[HSE] SrCoSi in P4/nmm, (100) surface, 9.7 Å film: calculated band gap E_g = 0.00 eV
[GGA-PBEsol] CsSnBi in P63mc: heat of formation = -0.30 eV/atom
[HSE] Ta2RuNiSi2 in R3m, neutral Si interstitial, 24-atom cell, from the pure elements (remark: doubtful: it includes the strain energy of another functional's geometry): formation energy E_f = 1.84 eV
[GGA-PBEsol] CaPd2InGa, slab model of the (100) surface, roughly 9 angstroms thick, using the ordered phase's crystallographic axes: unit-cell parameter a = 4.342 angstrom, unit-cell parameter b = 10.60 angstrom, avg. NN distance r_NN = 2.606 angstrom, distance between the outermost atomic planes = 6.867 angstrom
[r²SCAN] Ru6NiCu2Al5 in P4mm, Fe on the Ru site (site 3 of 6), doped with 16.7% iron (remark: doubtful: the cells may be in different spin or electronic states, so their differences needn't come from the stated change): electronic DOS in a window of about ±0.4 eV centered on the Fermi energy = 0.706 states/eV per atom, net spin magnetization integrated over the cell = 5.157 Bohr magnetons
[PBEsol+DMFT] WMo2VS8 in P-6m2, neutral S vacancy (site 4 of 4), 36-atom cell: largest local d moment surviving at long times in the paramagnet = 0.626 Bohr magnetons, largest equal-time local magnetic moment of any d shell = 1.859 Bohr magnetons
[TM] Sc2RuIr (110) surface in Fm-3m, 9.0 Å thin film: vacuum work function = 4.24 eV
[GGA-PBEsol] TiPdGe in P31m, Ru on the Ti site, 1 of 9 replaced: substitution energy = 1.88 eV
[r²SCAN] Sr2LaFe3O9 in P-3m1: atomic volume = 11.4 Å³ per atom
[HSE] nickel carbide (Ni3C) in P6322, (11-20) face, 6.8 Å thin film: calculated band gap E_g = 0.00 eV
[GW (G0W0@r²SCAN)] lithium thioantimonate (Li3SbS4) in I-42m, P on the Sb site, 1 of 8 replaced: calculated widest gap in the density of states around E_F = 4.171 eV, calculated occupied-unoccupied gap = 4.171 eV
[r²SCAN] LaTa2Ru3 in P4/mmm: heat of formation = -0.38 eV/atom